Simulation summary

r2SCAN with HSE06 band edges gives the point defect Al(Zr) in Zr3SiO8 [No. 121] (4d (0, 0.5, 0.25), growth limit minimizing the defect's ΔHf) a ΔEf(q = +1) with the Fermi energy at the VBM of 1.77 eV, a ΔEf(q = 0) with the Fermi energy at the VBM of 2.14 eV and a ΔEf(q = -1) with the Fermi energy at the VBM of 3.03 eV.
r2SCAN with HSE06 band edges predicts that the point defect Sr(Ag) in Ag2VO2(AsO4) [No. 2] (2i site at (0.31, 0.6, 0.65), under the growth conditions most favorable for the defect) (remark: further charges may be stable) has a ΔEf(q = +1) with the Fermi energy at the VBM of -0.56 eV and a ΔEf(q = 0) with the Fermi energy at the VBM of 1.78 eV.